r²SCAN gives a Ga atom (bonded to 5 O; 3.67 Å from the defect) at an O vacancy holding one H (charge -1; as H on metal; the missing O was bonded to 1 Ga and 3 Zn; nearest metals Zn at 2.0 Å, Ga at 2.2 Å, Zn at 2.5 Å, Zn at 2.5 Å and Zn at 2.7 Å) in InGaZnO$_{4}$ in a low-density amorphous state at 5.53 g/cm³ (remark: such values missed their lab check; a learned potential made the glass; it may ionize in a larger cell; metals trap two of the electrons, and in HSE06 such forms are almost never as stable as charge +1) a ⁷¹Ga C_Q of -8.6 MHz and an asymmetry parameter of the nuclear quadrupole interaction of 0.20.
r²SCAN predicts that a Ga atom (bonded to 4 O at 1.83 to 1.89 Å) (the lower in coupling of 2 such) in amorphous In-Ga-Zn oxide (In:Ga:Zn = 1:1:2) (defect-free, quenched sample 4) (remark: such values missed their lab check; a learned potential made the glass) has a ⁷¹Ga C_Q of -13.3 MHz and an asymmetry parameter of the nuclear quadrupole interaction of 0.69.
LAK on r2SCAN geometries gives a Ga atom (bonded to 4 O at 1.82 to 1.87 Å) in amorphous Ga-Zn-O with Ga:Zn = 5:1 (defect-free, melt-quenched sample 2) (remark: such values missed their lab check; a learned potential made the glass) a ⁷¹Ga C_Q of 20.3 MHz.
HSE06 on r2SCAN geometries gives a Ga atom (bonded to 4 O; 2.70 Å from the defect) at an O vacancy (charge +2; the missing O was bonded to 1 In and 2 Ga; nearest metals In at 2.1 Å, Ga at 2.2 Å, Ga at 2.3 Å, Ga at 2.7 Å and Ga at 3.2 Å) in amorphous In-Ga-O with In:Ga = 1:1 (remark: such values missed their lab check; a learned potential made the glass; includes a lasting rearrangement of the glass) a ⁷¹Ga C_Q of 21.2 MHz.
LAK on r2SCAN geometries predicts that a Ga atom (bonded to 4 O; 1.99 Å from the defect) at an O vacancy (charge +2; the missing O was bonded to 2 In and 1 Ga; nearest metals Ga at 2.0 Å, In at 2.0 Å, In at 2.9 Å, In at 3.4 Å and Ga at 3.5 Å) in amorphous InGaZnO_x (In/Ga/Zn molar ratio 1/2/1) (remark: such values missed their lab check; a learned potential made the glass; includes a lasting rearrangement of the glass) has a ⁷¹Ga C_Q of -7.2 MHz.
r²SCAN predicts that a Ga atom (bonded to 6 O; 2.38 Å from the defect) at interstitial H (charge -1; as a hydroxyl; nearest metals Ga at 2.3 Å, Ga at 2.4 Å, In at 2.6 Å, Ga at 2.8 Å and Ga at 3.0 Å) in amorphous In-Ga-O with In:Ga = 1:5 (remark: such values missed their lab check; a learned potential made the glass; metals trap two of the electrons, and in HSE06 such forms are almost never as stable as charge +1) has a ⁷¹Ga C_Q of 10.4 MHz and an asymmetry parameter of the nuclear quadrupole interaction of 0.89.
HSE06 on r2SCAN geometries predicts that a Ga atom (bonded to 4 O; 3.32 Å from the defect) at interstitial H (charge -1; as H on metal; nearest metals Ga at 1.5 Å, Ga at 3.0 Å, Ga at 3.1 Å, Ga at 3.1 Å and Ga at 3.2 Å) in amorphous Ga$_{2}$O$_{3}$ (a-Ga$_{2}$O$_{3}$) (remark: such values missed their lab check; a learned potential made the glass; usually not the lowest form at this charge) has a ⁷¹Ga C_Q of -14.3 MHz.
LAK on r2SCAN geometries predicts that a Ga atom (bonded to 4 O at 1.81 to 1.92 Å) (the higher in coupling of 2 such) in amorphous Ga-Zn-O with Ga:Zn = 1:2 (defect-free, melt-quenched sample 1) (remark: such values missed their lab check; a learned potential made the glass) has a ⁷¹Ga C_Q of -18.5 MHz.
r2SCAN with semicore states gives a Ga atom (bonded to 4 O at 1.81 to 1.89 Å) (the lower in coupling of 2 such) in amorphous InGaZnO_x (In/Ga/Zn molar ratio 1/3/2) (defect-free, melt-quenched sample 7) (remark: such values missed their lab check; a learned potential made the glass) a ⁷¹Ga C_Q of -7.4 MHz.